Calculated properties

Compound, Space group, Theory, Remark, Energy of mixing from BaNbO3 and BaSnO3 in the Pm-3m structure [meV/atom]
Ba2NbSnO6, Fm-3m, DFT (r2SCAN), doubtful: the cell and its end members may not have kept one structure, 75.81